First-principles data

We ran DD-r²SCANH with spin-orbit coupling on orthorhombic Bi₂Ag₄O₅ (space group Pnna) and found that its excess of the smallest direct bandgap over the fundamental bandgap at the DD-r2SCANH level is 0.03 eV.
We ran r²SCAN+rVV10 on beta-vanadium(V) oxide (space group P2₁/m) and found that its D_calc is 3.87 g/cc, its formation energy with respect to competing phases is 16 meV per atom and its cohesive energy is 5.94 eV atom⁻¹. Measurements on V2O5 (orthorhombic, Pmmn) find a cohesive energy of 3802 kJ/mol (atomization energy at 0 K). Measurements on V2O5 (α, Pmmn) find a density of 3.4 g/cm³.